AgVO3 in R-3
functional: r2SCAN
dNN(V–O): 1.74 angstrom
dNN(Ag–O): 2.34 angstrom

Ba2RhPtGa in P4/nmm
functional: r2SCAN
mean ε2 over 800–2500 nm (interband only, no Drude term): 19

Zr3RhPt2Al3 in P-62m
functional: r2SCAN
modulus of rigidity (G): 55.0 GPa
elastic modulus: 148 GPa
Poisson's ratio: 0.35
density: 8.90 g/cm³
bulk modulus −V(∂P/∂V): 164 GPa
universal anisotropy index A^U: 2.3

Fe2(C2O4)(HPO4)2·4H2O in P2_1/c
functional: r²SCAN+U+rVV10
electron density-of-states effective mass: 34 m0
NC (300 K): 4.9e+21 cm⁻³
splitting between the lowest CB and the next like-spin CB: 0.00 eV
effective mass (holes): 27 m0
hole DOS effective mass: 13 m0
NV (300 K): 1.2e+21 cm⁻³